{"compound": "WNbS2Se2", "space_group": "P3m1", "system": "+1.5% biaxial strain in the (0001) plane", "method": "PBE+D3(BJ)", "ε_zz (z normal to the (0001) plane) [%]": -0.429}
{"compound": "HgZn3S2Te2", "space_group": "P3m1", "system": "-2% biaxial strain in the (0001) plane", "method": "PBEsol", "ε_zz (z normal to the (0001) plane) [%]": 1.332}
{"compound": "hexagonal BiZnPbCl", "space_group": "P-6m2", "system": "-1% biaxial strain in the (0001) plane", "method": "rev-vdW-DF2", "ε_zz (z normal to the (0001) plane) [%]": 0.347}
{"compound": "trigonal NiFe2", "space_group": "P-3m1", "system": "-3.6% biaxial strain in the (0001) plane", "method": "PBE", "ε_zz (z normal to the (0001) plane) [%]": 2.027}
{"compound": "Mo2SeTe3", "space_group": "P3m1", "system": "-1.5% biaxial strain in the (0001) plane", "method": "PBE+D3(BJ)", "ε_zz (z normal to the (0001) plane) [%]": 0.691}
{"compound": "YTe", "space_group": "P-6m2", "system": "+0.75% biaxial strain in the (0001) plane", "method": "PBE", "ε_zz (z normal to the (0001) plane) [%]": -0.478}
{"compound": "rhombohedral Ni3SO6", "space_group": "R3", "system": "-0.75% biaxial strain in the (0001) plane", "method": "PBE", "remark": "not the ground state", "ε_zz (z normal to the (0001) plane) [%]": 0.431}
{"compound": "Co2Ni2Cu", "space_group": "R-3m", "system": "+1.5% biaxial strain in the (0001) plane", "method": "PBEsol", "ε_zz (z normal to the (0001) plane) [%]": -0.854}
{"compound": "trigonal ordered InP0.5Sb0.5", "space_group": "P3m1", "system": "+0.5% biaxial strain in the (0001) plane", "method": "LDA", "ε_zz (z normal to the (0001) plane) [%]": -0.275}
{"compound": "hexagonal CoMnP", "space_group": "P-62m", "system": "-1.2% biaxial strain in the (0001) plane", "method": "PBE", "ε_zz (z normal to the (0001) plane) [%]": 1.070}
{"compound": "trigonal AlGa3In2As6", "space_group": "P3m1", "system": "+1% biaxial strain in the (0001) plane", "method": "PBEsol", "ε_zz (z normal to the (0001) plane) [%]": -0.544}
{"compound": "trigonal PtSn3Se8", "space_group": "P-3m1", "system": "+1.6% biaxial strain in the (0001) plane", "method": "r2SCAN+rVV10", "ε_zz (z normal to the (0001) plane) [%]": -2.040}